DFT results

PBEsol ΔSCF on r²SCAN+rVV10 geometries run on SiO2(101) (α-cristobalite, single SiOH: 4.9 nm⁻²), surface O atom (bonded to H and Si, and to Hf of the adsorbate; level with the adsorbate-free surface's top heavy atom) beside the adsorbed product of the step O-Hf(NEtMe)3* + MeNH2 → O-Hf(NHMe)(NEtMe)2* + HNEtMe (earlier: Hf(NEtMe)4 binds at O-H and loses NEtMe as HNEtMe), coverage 0.61 per nm² (remark: its lab check passed, but had no case like this; the product may have lower forms) finished: E_B(O 1s) (adsorbate-free surface E_vac = 0, calibrated to one experimental line) = 538.85 eV, O 1s core-level shift with respect to the substrate line = 0.91 eV
r²SCAN + one-dimensional multiphonon theory with HSE06 coupling run on beta-Si3N4 (P63/m), Nb on Si's site, net spin 0 μB at charge +1 and 1 μB at charge 0 (remark: other routes probably dominate; such values missed their lab check badly, and real capture can be far faster) finished: electron capture cross-section σ_n at 300 K via direct multiphonon emission, defect charge q = +1 before capture = 3.1e-24 cm², σ_p(T = 300 K) for direct multiphonon capture of a hole at a defect of charge 0 = 1.8e-20 cm²
HSE06 ΔSCF on r²SCAN geometries run on amorphous InGaZnO4 (cooled at 3 K/ps), Ga atom (neighbours O at 1.87, 1.89, 1.93 and 2.01 Å; H at 1.71 Å; nearest metal Zn at 2.75 Å; 1.71 Å from the defect) at an O vacancy holding one H (charge +1; as H on metal; the missing O was bonded to 1 In, 1 Ga and 2 Zn; nearest metals Zn at 1.7 Å, Zn at 1.8 Å, Ga at 2.1 Å, In at 3.0 Å and Zn at 3.2 Å) (remark: not checked against measurements; a learned potential made the glass; includes a lasting rearrangement of the glass; without the cell's charged background, about 0.2 eV higher per unit of positive charge) finished: Ga 2p core-level binding energy shift relative to the Ga average in the defect-free film = 0.21 eV
r²SCAN+rVV10 run on otherwise hydrogen-terminated Si(111) surface, band of the rock of SiH3 bonded to Si (2 modes per cell) at the reacting site after the step SiH4(g) → SiH3* + H* (at two neighbouring top atoms (bare Si and bare Si)), 1.2 nm² cell (remark: not checked against measurements; this method's intensities are noisy on Si and Ge, and weak ones by twofold or more; the product may have lower forms) finished: IR intensity per cell with the field normal to the surface = 0.1 km/mol